Computed values

crystal & space group & theory & remark & energy of mixing ΔE$_{mix}$ (reference states: Ca$_3$Tl$_4$Al$_2$ and Mg$_3$Tl$_4$Al$_2$, both in space group C2/m) [meV atom⁻¹] \\
\hline
CaMg$_2$Tl$_4$Al$_2$ & #12 & WC & doubtful: the cell and its end members may not have kept one structure & 4.783 \\